Sc3RuC4 in Immm, r2SCAN structure, axes a < b < c | PBEsol (remark: the lattice has imaginary phonons at 295 K in one or more functionals) | ballistic conductance per unit area across the (001) plane 0.177 ×10¹⁵ S/m² | ballistic conductance per unit area across the (100) plane 0.393 ×10¹⁵ S/m² | ballistic conductance per unit area across the (010) plane 0.460 ×10¹⁵ S/m² | ballistic conductance per unit area across the (110) plane 0.384 ×10¹⁵ S/m² | ballistic conductance per unit area across the (101) plane 0.383 ×10¹⁵ S/m² | ballistic conductance per unit area across the (011) plane 0.440 ×10¹⁵ S/m²
Hf_Al at the 180° (10-10) domain wall in wurtzite AlN, the zigzag inversion boundary IDB*, at +4% biaxial strain across the polar axis, charge +1, one defect per 94 Å² of wall | PBEsol on r2SCAN+rVV10 geometries (remark: not checked against measurements; uncorrected for its images' field, which can attract the wall) | binding energy of the defect to the domain wall, positive for attraction 0.116 eV | absolute domain-to-domain energy difference of the defect 0.000 eV
a-InGaZnO4, In atom (bonded to 5 O; 3.99 Å from the defect) at an O vacancy (charge 0; the missing O was bonded to 2 In and 2 Zn; nearest metals In at 1.7 Å, Zn at 1.8 Å, In at 2.4 Å, Ga at 3.0 Å and Zn at 3.5 Å) | r2SCAN (remark: such values missed their lab check, which had only other elements; a learned potential made the glass; includes a lasting rearrangement of the glass) | ¹¹⁵In quadrupole coupling C_Q (eQV_zz/h) -285 MHz | electric-field-gradient (EFG) asymmetry η 0.80
monoclinic HfO2 in P2_1/c, point defect P_Hf, charge -1, P relaxed off the site, no free-carrier scattering, 1e20 defects/cm³, averaged over directions | r2SCAN + T-matrix and Boltzmann transport (remark: this method missed its lab check on dopants that give free carriers; the defect's scattering is probably a little low; the host's anharmonic force constants fit less well than usual) | lattice thermal conductivity at 300 K with defect scattering from force-constant changes only 10.7 W m-1 K-1
Sn2/H-Si(111), with one H on every top Si atom, lowest form found, unreacted with the surface | rev-vdW-DF2 (remark: the same calculation in r2SCAN+rVV10 missed its lab check; rests on an intact structure that is metastable against reacting with the surface; the program warned about an electronic state) | E_b = (E_slab + n E_atom − E_cluster/slab)/n 1.67 eV
the gas-phase dissociative electron attachment e⁻ + SiH3CH2SiH2Me → SiH2Me⁻ + CH2SiH3, parent molecule: 1,3-disilabutane | CCSD(T)//ωB97X-D3(BJ) (remark: not checked against measurements) | thermodynamic threshold energy at 0 K 2.67 eV
zinc blende GaN doped with 16.7% Er on the cation sites, stress-free, one quasi-random Ga40Er8N48 cell | LDA (remark: not checked against measurements) | ΔE relative to wurtzite 39.3 meV per formula unit
gas-phase dissociative ionization e⁻ + AlH3(thf) → AlH3 + THF⁺ + 2 e⁻, thf: tetrahydrofuran | CCSD(T)//ωB97X-D3(BJ) (remark: not checked against measurements) | thermodynamic threshold energy at 0 K 10.49 eV
transition state for inward diffusion of O at Al3Sc(111) with mixed Al/Sc termination, the most weakly bound atom of an adsorbed layer of 10.3 O atoms/nm² (9 per cell), with the others left on the surface, between its most stable site on the surface and that up to 2.15 Å deep | rev-vdW-DF2 (remark: the layer reconstructs the surface, and other reconstructions may be lower) | O vibrational frequency (lower of two transverse modes, frozen lattice) 409 cm^-1 | frequency ν of the stiffer of the two O vibrations perpendicular to the diffusion path, host held fixed 512 cm^-1
gas-phase reaction AlH2(MeCp) → AlH + cyclo[C(CH3)CHCH2CHCH] | PBE0-D3(BJ) (remark: a bond opens before this saddle, over an unknown barrier) | magnitude of the imaginary frequency at the transition state 754 cm^-1 | TS Al···C distance (bond cleavage) 2.375 Å | TS Al···H distance (bond cleavage) 1.773 Å | forming C-H bond distance at the TS 1.381 Å
gas-phase ion-pair formation e⁻ + GeMeCl3 → GeMeCl2⁺ + Cl⁻ + e⁻ | B2GP-PLYP-D3(BJ)//ωB97X-D3(BJ) (remark: not checked against measurements) | thermodynamic threshold energy at 0 K 8.13 eV
monoclinic HfO2(010) between W(110) electrodes, O atom (bonded to 3 W at 2.05 to 2.19 Å and 1 Hf at 2.06 Å; 1.3 Å outside the electrode's outer plane) in a stack | PBEsol ΔSCF on r2SCAN geometries (remark: atoms' shifts narrowly missed their lab check; one small model of the interface; the shift's zero is unsure by a few tenths of an eV) | O 1s BE shift (reference: mean peak position in monoclinic HfO2(010), 3–5.5 Å from the metal) 0.40 eV | initial-state contribution to the O 1s core-level shift relative to the mean line position 3 to 5.5 Å from the metal in monoclinic HfO2(010) 0.95 eV | final-state (screening) contribution to the O 1s binding energy shift with respect to the average in monoclinic HfO2(010) at 3–5.5 Å from the metal -0.55 eV
free-standing 2H-phase MoTe2 monolayer with one Te atom replaced by N2 | HSE06 (remark: such values missed their lab check) | (0/-1) CTL above the VBM 1.06 eV | (0/-1) CTL below the CBM 0.51 eV | charge-state transition energy E(0/-1) on the absolute vacuum scale -4.16 eV
a-SiOCN containing 11 at.% H (Si40O40N18C10H14 cell), reaction Si-C + H2 → Si-H + H-C of one molecule with one Si-C bond, at one 1.93 Å bond picked as typical, with the attacked Si bonded to 1 O, 1 N and 2 C, and the leaving C to 4 Si at angles of 102°, 107° and 113° to the bond, at the transition state | r2SCAN+rVV10 (remark: the glass is a bond-switching model; other bonds change too) | wavenumber of the imaginary mode with the remaining glass immobilised 1044 cm^-1 | Si(attacked)–C(leaving) distance 2.27 Å | Si(attacked)–H(attacking, from the molecule) distance 1.61 Å | internuclear distance r between the attacking and transferred H atoms of the molecule 1.06 Å | C···H distance (leaving atom to transferred atom) 1.38 Å
dissociative (e,2e) reaction of gas-phase BFBr2 leading to neutral BBr2 and the F⁺ ion | PBE0-D3(BJ)//ωB97X-D3(BJ) (remark: not checked against measurements) | thermodynamic threshold energy at 0 K 24.27 eV
aqueous conversion of [Mn(C3H2O4)(H2O)4] (octahedral, sextet, ligand bound by 2 carboxyl O) to [Mn(C3H2O4)(H2O)5] (octahedral, sextet, ligand bound by 1 carboxyl O), balanced by liquid water; ligand, in any protonation state: malonate | r2SCAN-D4/SMD//B3LYP-D4 with no outer waters (remark: not checked against measurements) | standard Gibbs energy change at 25 °C 16.2 kJ/mol
reaction MoCl(CO)5(g) + e⁻ → Mo(CO)5⁺(g) + Cl⁻(g) + e⁻ | ωB97M-V//ωB97X-D3(BJ) (remark: not checked against measurements) | thermodynamic threshold energy at 0 K 7.09 eV
bare (010) surface of NiSi (space group Pnma, b < a and b < c), O atom (bonded to C, and to Si of the surface) of intact adsorbed acetone, coverage 0.89 per nm² | PBEsol ΔSCF on r2SCAN+rVV10 geometries (remark: not checked against measurements; the thin slab distorts; the surface is metastable, as it has a lower form) | core-level O 1s binding-energy shift (relative to O bonded to C in gaseous acetone, after adding the adsorbate-free surface's work function) -2.08 eV
splitting of surface-bound CH2CH into surface-bound CH2 and CH on the nitrogen-terminated (10-11) face of the epsilon phase of TaN | rev-vdW-DF2 | TS bond distance of the cleaving C–C bond 2.55 Å | ν‡ (magnitude of the imaginary frequency, fixed slab) 162 cm^-1 | net atomic Bader charges summed over the adsorbate in the transition state -1.48 e | zero-point energy contribution to the forward activation barrier -0.07 eV
amorphous MoO3 surface bearing 4.1 OH groups per square nanometer, a model of the native oxide on Mo metal, inhibitor layer of ethanol (bound by EtOH + OH* → C2H5O* + H2O), 1.46 nm² cell | r2SCAN+rVV10 (remark: this method missed its lab check on layers' densities and losses; one patch of a glass that a learned potential made) | saturation coverage θ_sat (filled until no sites remain or further molecules gain over 0.6 eV less than the first) 3.4 molecules per nm²
bare Ru(0001), surface Ru atom (bonded to 9 Ru, and to 2 C of the adsorbate; 0.1 Å above the adsorbate-free surface's top heavy atom; one of 2 alike) beside intact adsorbed 3-hexyne, coverage 0.99 per nm² | r2SCAN+rVV10 | d_min(Ru–Ru) 2.59 Å | Ru-Ru bond length (max) 2.88 Å | d_min(Ru_surf–C_ads) 2.10 Å | distance from Ru to its farthest bonded C neighbour in the adsorbate 2.25 Å
loss of one Br atom from adsorbed MoOBr2 to the surface, forming MoOBr* and Br*, on Si-terminated MoSi2(112) in the tetragonal phase | RPBE//rev-vdW-DF2 (remark: this method puts whole depositions too far uphill) | reaction energy relative to isolated adsorbed species, without coadsorbate interactions -0.92 eV
monoclinic ZrO2, point defect W_Zr, net spin 2 μB at charge 0 and 3 μB at charge -1 | r2SCAN (remark: the host also self-traps holes; from an extrapolated curve; such barriers missed their lab check, and real ones can be far lower) | E_b (Marcus), hole capture, q = -1 2.16 eV
aqueous equilibrium [CoCl3(H2O)3]⁻ + Cl⁻ ⇌ [CoCl4]²⁻ + 3 H2O | ωB97M-V/SMD//B3LYP-D4 with no outer waters (remark: this method missed its lab check; the method's mean absolute error on like measurements is 8.1 log units) | lg K for complex formation at 25 °C 9.3 | standard reaction free energy ΔG° at 25 °C -53.3 kJ/mol
S at the (221)[1-10] Σ9 STGB of fcc Cu, 1.3 solute atoms per nm² | RPBE (remark: the same calculation in r2SCAN missed its lab check) | segregation energy at the most stable site, relative to the most stable site in bulk Cu (negative = bound) -0.60 eV
4H-SiC in P63mc, Cr on Si's site, 4H polytype, charge -2, spin 2, on the quasi-cubic site of Si, about C3v symmetry, nucleus: C with 3 Si at 1.83 Å and 1 Cr at 2.05 Å, 2.05 Å from the atom with the most spin | r2SCAN on HSE06 geometries (remark: in a test radical the isotropic part was over 25% off the all-electron value) | ¹³C Fermi contact term a -11.2 MHz | ¹³C anisotropic hyperfine parameter b (A∥ = a + 2b) -0.43 MHz
oxidation by H2O2(aq) combined with H3O⁺ of the indium-arsenic bond in the In(OH)2(H2O)-AsH2 cluster used to model InAs, 3 further explicit waters, etchant at 1 mol/L, its parts already together, multistep oxidation | ωB97M-V/SMD//B3LYP-D4 (remark: this method missed its lab check; includes the metal's uptake of water; the metal may hold too few waters) | ΔG of the product complex vs. separated reactants (25 °C) -345.1 kJ/mol
amorphous InGaZnO_x (In/Ga/Zn molar ratio 1/2/1), O atom (bonded to 1 Ga and 2 Zn; 3.36 Å from the defect) at an O vacancy holding one H (charge +1; as H on metal; the missing O was bonded to 1 Ga and 3 Zn; nearest metals Zn at 1.7 Å, Zn at 1.9 Å, Zn at 2.1 Å, Ga at 2.7 Å and In at 3.5 Å) | r2SCAN (remark: not checked against measurements; a learned potential made the glass; without the cell's charged background, about 0.2 eV higher per unit of positive charge; with the core hole its sign may differ) | initial-state O 1s core-level binding energy shift relative to the O average in the defect-free film -0.59 eV | initial-state O 1s core-level binding energy shift relative to the same atom in the defect-free structure 0.04 eV
reaction AuCl(PF3)(g) → AuCl(g) + PF3(g) | r2SCAN-D4//ωB97X-D3(BJ) (remark: not checked against measurements) | energy required to break the bond at T = 0 K 2.65 eV
SiMe3(OH) adsorbed on bare anatase TiO2(101), coverage 0.86 per nm², intact | r2SCAN+rVV10 | length of the shortest adsorbate-to-surface O-Ti bond 2.20 Å | shortest hydrogen-to-acceptor distance, O-H···O, with the H from the adsorbate 2.29 Å | largest change in Si-O bond length on adsorption 0.045 Å | largest change in Si-C bond length on adsorption -0.014 Å | largest change in O-H bond length on adsorption 0.013 Å
bond-breaking step that turns adsorbed CH3CH2CHC into adsorbed CH3CHCHC plus hydrogen adatom on Al/Rh-terminated RhAl(110) | rev-vdW-DF2 (remark: this method missed its lab check) | forward activation barrier from the adsorbed reactant 0.84 eV
amorphous In-Ga-O with In:Ga = 1:2, Ga atom (with a share of the trapped electrons; neighbours O at 1.86, 1.87 and 1.90 Å; nearest metal Ga at 2.42 Å; 2.09 Å from the defect) at an O vacancy (charge 0; the missing O was bonded to 4 Ga; nearest metals Ga at 1.8 Å, Ga at 2.1 Å, Ga at 2.3 Å, Ga at 2.3 Å and Ga at 3.2 Å) | HSE06 on r2SCAN geometries (remark: such values missed their lab check; a learned potential made the glass) | ⁷¹Ga quadrupole coupling constant (C_Q) 9.9 MHz | electric-field-gradient (EFG) asymmetry η 0.14